Computed values

According to PBE+D3(BJ), monoclinic NbPtTe4 (niobium platinum telluride) in P2/m, no. 10 has a mean distance from the Te site to its 3 nearest neighbours of 2.754 Å.